Compound  Space group  Functional  Cell volume per atom [Å³/atom]
Fr3VOF5  No. 107  r²SCAN+U  22.1